First-principles data

## baddeleyite-type hafnium dioxide, defect pair of Hf-site Mg and a Cu interstitial defect (Mg_Hf–Cu_i), defect charge of +1
r²SCAN results
remark: such values missed their lab check
O 1s E_B(defective) − E_B(pristine) in the initial-state picture for an atom 3.0 Å from the defect centre: -0.16 eV
O 1s E_B(defective) − E_B(pristine) in the initial-state picture for an atom 3.1 Å from the defect centre: -0.34 eV
O 1s E_B(defective) − E_B(pristine) in the initial-state picture for an atom 3.7 Å from the defect centre: 0.33 eV
O 1s E_B(defective) − E_B(pristine) in the initial-state picture for an atom 5.4 Å from the defect centre: 0.43 eV
O 1s E_B(defective) − E_B(pristine) in the initial-state picture for an atom 5.7 Å from the defect centre: 0.40 eV